We ran r2SCAN+rVV10 on the Mn_{Co} defect in NiCoY2B2N2 [No. 115] (1 in 4) and found that its substitution energy is 0.62 eV.

When the SnAu2Ba2(010) surface [No. 71] (9.6 Å film) is calculated with r2SCAN, the mean distance to the nearest neighbour is 3.035 Å, the distance between the film's outermost nuclei is 9.178 Å and the shortest distance between two atoms is 2.804 Å.

When the TiSiGe(010) surface [No. 43] (10.8 Å film) is calculated with LDA, the theoretical band gap is 0.00 eV.

We ran PBEsol on Hf3Rh2PdAl3 [P31m] and found that its density of states within about 0.4 eV of the Fermi level is 0.480 states/eV per atom.